Mg34SiTe36 (Pm); r2SCAN+rVV10; shear modulus: 13 GPa; E-modulus: 34 GPa
HfSi2O6 (C2/c); r2SCAN meta-GGA; shear modulus: 62 GPa; E-modulus: 155 GPa
CaCo2O4 (Pnma); r2SCAN+U; shear modulus: 134 GPa; E-modulus: 332 GPa
Al8Bi2O15 (C2/c); r2SCAN meta-GGA; shear modulus: 110 GPa; E-modulus: 274 GPa
Hf2Ta5W2N10 (Pmm2); r2SCAN meta-GGA; shear modulus: 150 GPa; E-modulus: 379 GPa
CoTc3 (Pmm2); r2SCAN meta-GGA; shear modulus: 139 GPa; E-modulus: 359 GPa
AlZn3AsSe3 (C222_1); r2SCAN meta-GGA; shear modulus: 33 GPa; E-modulus: 85 GPa
Hg2MgSe2S (Cmc2_1); r2SCAN+rVV10; shear modulus: 14 GPa; E-modulus: 39 GPa